KV4O8(001) (I4/m), terminated by KV4O8 over KV4O8
functional: DFT (r2SCAN)
shift of the outer K atoms toward the vacuum, relative to the slab midplane: 0.40 Å
shift of the outer V atoms toward the vacuum, relative to the slab midplane: -0.40 Å

ZnWN2 (P63mc), (10-10) surface, ending in ZnWN2 over ZnWN2
functional: DFT (r2SCAN)
shift of the outer Zn atoms toward the vacuum, relative to the slab midplane: 0.70 Å
shift of the outer W atoms toward the vacuum, relative to the slab midplane: -0.13 Å

zirconium triselenide (ZrSe3) (Cmcm), (130)-oriented surface, terminated by Se over Se (out of ZrSe), Zr (out of ZrSe), Se and Se
functional: r²SCAN+rVV10
shift of the outer Se atoms toward the vacuum, relative to the slab midplane: -0.14 Å

BaBi2F8(110) (C2/m), terminated by F over BiF
functional: DFT (r2SCAN)
shift of the outer F atoms toward the vacuum, relative to the slab midplane: -0.20 Å

antifluorite Rb2S (Fm-3m), (111) surface, ending in Rb over S
functional: r²SCAN+rVV10
shift of the outer Rb atoms toward the vacuum, relative to the slab midplane: 0.02 Å

cobalt monogermanide (CoGe) (Pnma), (011)-oriented surface, terminated by Ge over Co
functional: DFT (r2SCAN)
shift of the outer Ge atoms toward the vacuum, relative to the slab midplane: -0.18 Å

Ti3P-type Ta3Si(110), terminated by Ta over Ta and TaSi
functional: DFT (r2SCAN)
shift of the outer Ta atoms toward the vacuum, relative to the slab midplane: -0.26 Å

In2TeS4(110) (I4/m), terminated by half a plane of Te over S
functional: r²SCAN+rVV10
shift of the outer Te atoms toward the vacuum, relative to the slab midplane: -0.33 Å

titanium trisulfide (TiS3) (P21/m), (10-1)-oriented surface, terminated by half a plane of S over Ti, half a plane of S and S
functional: r²SCAN+rVV10
shift of the outer S atoms toward the vacuum, relative to the slab midplane: -0.04 Å

FeCrO3 (R-3), (10-11) surface, ending in O over Fe
functional: r²SCAN+U
shift of the outer O atoms toward the vacuum, relative to the slab midplane: -0.10 Å

Sc6O (P-31m), (0001) surface, ending in 3 Sc over O
functional: DFT (r2SCAN)
shift of the outer Sc atoms toward the vacuum, relative to the slab midplane: -0.01 Å

hexagonal elpasolite Cs2NaAlF6(01-12), terminated by Cs over F
functional: DFT (r2SCAN)
shift of the outer Cs atoms toward the vacuum, relative to the slab midplane: -0.25 Å